Calculated properties

We ran hybrid DFT (HSE06) on cubic lithium zinc phosphide (LiZnP) (F-43m, cubic) and found that its calculated minimum direct band gap is 2.58 eV.
When orthorhombic Ag3NaTe4 (Pnma, orthorhombic) is calculated with hybrid DFT (HSE06), the calculated minimum direct band gap is 1.07 eV.
When monoclinic ordered Cs0.5K0.5LaO2 (Pm, monoclinic) is calculated with hybrid DFT (HSE06), the calculated minimum direct band gap is 4.89 eV.
We ran hybrid DFT (HSE06) on orthorhombic AsPZn (I212121, orthorhombic) and found that its calculated minimum direct band gap is 2.17 eV, its density is 4.70 g/cm3 and its signed distance to the hull of all other phases (positive above) is 101 meV per atom.
When orthorhombic GeMg2Te4 (Pnma, orthorhombic) is calculated with DFT (r2SCAN), the calculated minimum direct band gap is 0.87 eV.
When NbI4Br (Pmmn) is calculated with hybrid DFT (HSE06), the calculated minimum direct band gap is 1.90 eV.
We ran hybrid DFT (HSE06) on monoclinic tritellurium dichloride (Te3Cl2) (P2/c, monoclinic) and found that its calculated minimum direct band gap is 1.81 eV. In the lab, Te3Cl2 (P21/c) shows an optical gap of 1.3 eV (powder, diffuse reflectance).
When orthorhombic ILuTe (Pmmn, orthorhombic) is calculated with HSE06+D3, the calculated minimum direct band gap is 1.84 eV, the density is 6.91 g/cm3 and the signed distance to the hull of all other phases (positive above) is 7 meV per atom.
We ran hybrid DFT (HSE06) on trigonal PbTe5Zn4 (P3m1, trigonal) and found that its calculated minimum direct band gap is 1.86 eV.
When orthorhombic AgNaS4Y2 (Imma, orthorhombic) is calculated with hybrid DFT (HSE06), the calculated minimum direct band gap is 3.22 eV.
When tetragonal F6Hg2Pb (I4/mmm, tetragonal) is calculated with hybrid DFT (HSE06), the calculated minimum direct band gap is 3.65 eV.
We ran DFT (r2SCAN) on orthorhombic ordered Ba0.5Sr0.5ZnO2 (Amm2, orthorhombic) and found that its calculated minimum direct band gap is 2.75 eV.
When monoclinic H5IO3 (P21, monoclinic) is calculated with r²SCAN+D4, the calculated minimum direct band gap is 2.46 eV.
We ran hybrid DFT (HSE06) on CsGeIBr2 (P31) and found that its calculated minimum direct band gap is 1.56 eV and its calculated band gap with SOC is 1.50 eV.
When cubic I6NaRb2Tl (Fm-3m, cubic) is calculated with r²SCAN+rVV10, the calculated minimum direct band gap is 0.17 eV.
When tetragonal CaCu2O2 (I41/amd, tetragonal) is calculated with hybrid DFT (HSE06), the calculated minimum direct band gap is 2.81 eV, the density is 4.97 g/cm3 and the signed distance to the hull of all other phases (positive above) is 44 meV per atom.
We ran hybrid DFT (HSE06) on triclinic cadmium pyroborate (Cd2B2O5) (P-1, triclinic) and found that its calculated minimum direct band gap is 4.43 eV.
We ran r²SCAN+U on Fe2O3 (P21/c) and found that its calculated minimum direct band gap is 2.18 eV. Experiment gives Fe2O3 (corundum, R-3c) a smallest direct gap of 2.58 eV (photoelectrochemical spectral response).
When Hg2SO4 (P2/c) is calculated with hybrid DFT (HSE06), the calculated minimum direct band gap is 4.07 eV.
We ran hybrid DFT (HSE06) on orthorhombic BeO4U (Cmcm, orthorhombic) and found that its calculated minimum direct band gap is 3.74 eV.
When trigonal ordered LiBa0.5Ca0.5Bi (P-3m1, trigonal) is calculated with hybrid DFT (HSE06), the calculated minimum direct band gap is 1.18 eV.
When tetragonal Cl3LiRa (I4/mcm, tetragonal) is calculated with hybrid DFT (HSE06), the calculated minimum direct band gap is 6.07 eV.
We ran DFT (r2SCAN) on KTlSn2O3 (Cm) and found that its calculated minimum direct band gap is 2.18 eV.
We ran hybrid DFT (HSE06) on Rb2SrZnBi2 (I-4m2) and found that its calculated minimum direct band gap is 0.37 eV and its density is 4.55 g/cm3.